1. Mg3Zn2CdTe6 (space group P31m, No. 157): RPBE+D3 (remark: doubtful: it includes the strain energy of another functional's geometry) energy of mixing from MgZnTe2 and MgCdTe2 in the P3m1 structure -4.007 meV/atom